{"compound": "SiH2Cl2 adsorbed on Si-terminated C54-TiSi2(111) precovered with 3.9 (Cp) per nm²", "system": "1.82 nm² cell", "method": "rev-vdW-DF2", "remark": "the layer has a lower arrangement that the search missed", "Cl–Si bond distance in the adsorbate [Å]": 2.06, "Si–H bond distance in the adsorbate [Å]": 1.48}
{"compound": "SiHCl3 adsorbed on (111)-oriented, Ni/Si-terminated NiSi after prior adsorption of 6.9 Cl atoms per nm²", "system": "1.16 nm² cell", "method": "rev-vdW-DF2", "Cl–Si bond distance in the adsorbate [Å]": 2.04, "Si–H bond distance in the adsorbate [Å]": 1.48}